Calculated properties

[r2SCAN] LuAgSSe (R-3m), -3% biaxial strain in the (11-20) plane: lowest zone-centre optic mode frequency (negative when imaginary) = 45.46 cm^-1, ⟨ε∞⟩ = 7.653, orientationally averaged refractive index in the long-wavelength limit = 2.766
[PBEsol] Sr2Ni2Si5Ge (Amm2), at 6 GPa: lowest zone-centre optic mode frequency (negative when imaginary) = 115.9 cm^-1
[r2SCAN+D3(BJ)-ATM] MgGeP2O8 (C2/m): lowest zone-centre optic mode frequency (negative when imaginary) = 165.5 cm^-1, ⟨ε∞⟩ = 2.917, orientationally averaged refractive index in the long-wavelength limit = 1.708
[PET-OMat-S (machine-learned potential)] Fe5In (P-3m1): lowest zone-centre optic mode frequency (negative when imaginary) = 132.0 cm^-1
[LDA] YAu2Tl (Fm-3m): lowest zone-centre optic mode frequency (negative when imaginary) = 73.94 cm^-1
[r2SCAN] PtS (P42/mmc), -1.5% biaxial strain in the (100) plane: lowest zone-centre optic mode frequency (negative when imaginary) = 108.7 cm^-1
[HSE06] BiNbO4 (C2/c), -1% biaxial strain in the (001) plane: lowest zone-centre optic mode frequency (negative when imaginary) = 68.35 cm^-1
[HSE06] Ta2MoNi (P4/mmm): lowest zone-centre optic mode frequency (negative when imaginary) = 93.10 cm^-1